DFT results

1. Ag9Au17Bi in Imm2, dilute solid solution of bismuth: DFT-PBEsol (remark: with the Bi on Ag) heat of solution of the dopant 0.54 eV, heat of solution of the dopant at saturation 0.66 eV, change of volume by one atom of the dopant 11.3 Å³, binding energy of the dopant with a vacancy 0.30 eV
2. H2SiCO in I2_12_12_1, (101) surface plane: r²SCAN+rVV10 (remark: may be polar) surface energy 1.62 J/m²
3. CsAg2Te2 in P-1: DFT-r2SCAN formation energy -0.53 eV per atom
4. Cs2SrTaO4F in Cmcm: DFT-r2SCAN volume 21.2 Å³ per atom
5. KCuZrS3 in Cmcm: DFT-r2SCAN density 3.71 g/cm³, energy above competing phases -73 meV/atom, cohesive energy 4.70 eV/atom
6. KCa2La2Fe2TiSbO12 in P-1: DFT-r2SCAN shear modulus 48 GPa, Young's modulus 117 GPa
7. LiMg2AlTeSe2S in R-3m: DFT-r2SCAN net magnetic moment 0.00 μB per atom
8. Na2Cd3GeO6 in C2/m: DFT-r2SCAN volume 11.9 Å³ per atom